GGA-PBEsol gives MoSnInYS₈ (I4̄m2, no. 119) (lattice parameters set to YInGeMoS₈ values) a calculated bandgap of 0.00 eV. GGA-PBE gives rubidium hydroxide (P2₁/m, no. 11) (+1.6% isotropic strain within the (001) plane) a largest O–ligand distance in the first coordination shell of 0.973 Å. r2SCAN+rVV10 gives orthorhombic zinc monoantimonide (Pbca, no. 61) (uniaxial strain ∥ [100]: +2%) an E_strained − E_unstrained of 2.427 meV/atom and an applied uniaxial stress (σ > 0 for tension) of 1.589 GPa. MACE-MPA-0 (machine-learned potential) predicts that cubic double perovskite TaBiBa₂O₆ has an energy relative to the R3̄ phase of 15.23 meV/atom. mBJ gives chalcopyrite CuGaSe2 (I-42d) (+1% uniaxial strain along [110], other dimensions held) a calculated bandgap of 0.99 eV. As measured, unstrained CuGaSe2 (I-42d) has a band gap of 1.68 eV (bulk). GGA-PBEsol predicts that platinum digermanide (Pnnm, no. 58) has a Debye temperature Θ_D from the average sound velocity of 296.0 K. SevenNet-l3i5 (machine-learned potential) gives HfZrS4 (P21/m) a mean atomic volume of 20.3 Å³ per atom. DFT-LDA gives a sheet of In2SeS (+4% uniaxial strain in its plane, at right angles to a shortest lattice vector, other dimensions held) a conduction-band effective mass of 0.19 m_e. GGA-PBEsol gives AlGa₂P₃ (Cmc2₁, no. 36) (+0.8% isotropic strain within the (100) plane) a hole effective mass (harmonic mean over directions) of 0.302 m_e, an E_strained − E_unstrained of 1.351 meV/atom and an average in-plane stress (σ_xx + σ_yy)/2 (tensile > 0) of 1.430 GPa. GGA-PBEsol predicts that hafnium nitride (P6₃/mmc, no. 194) has a mass density of 14.10 g cm⁻³, an average nearest-neighbour interatomic distance of 2.248 Å, an a of 3.120 Å, a c lattice constant of 5.379 Å and a mean Hf-site bond distance (CN = 6) of 2.248 Å. In the lab, HfN (cubic, Fm-3m) shows a density of 13.84 g/cm³ (theoretical). r2SCAN meta-GGA gives FeCo2Pd (P4mm) (+3.6% biaxial strain in the (110) plane) a net magnetization of 1.80 μB per atom. PBE+U predicts that NbNi₂Li₃O₆ (C2/m, no. 12) has a mean atomic volume of 9.3 Å³ per atom.